| Compound | Symmetry | Case | Method | Result |
|---|---|---|---|---|
| C1 Ge1 Nb1 Zr1 | P-3m1, trigonal | Nb_{Ge}^0 defect, 32-atom supercell, elemental reference states | r2SCAN | E_f 2.7 eV |
| Ga2 S1 Se1 Te1 | Cm, monoclinic | (010) face, 7.8 Å thin film | HSE06 | calculated lowest direct bandgap 2.723 eV |
| Al4 As4 Ga1 In1 P2 | C2/m, monoclinic | - | PBEsol | volume per atom 18 Å^3/atom |
| Ni3Ga2Al intermetallic | P-3m1, trigonal | Si_{Ga} defect, 1 out of 12 | r2SCAN+SOC | energy of substitution -0.2 eV |
| Ge4 Mo2 Si2 W1 | Fmm2, orthorhombic | (100) face, 9.2 Å thin film | r2SCAN | surface energy 2.0 J m-2 |
| VW3 | Immm | - | HSE06 | volume per atom 15 Å^3/atom |
| Ca2YZn3 intermetallic | P4/mmm, tetragonal | - | r2SCAN | calculated VBM–CBM gap 0.0 eV |
| D022 VAl3 | I4/mmm | - | BLYP | DOS near E_F (about ±0.4 eV) 0.286 states/eV per atom |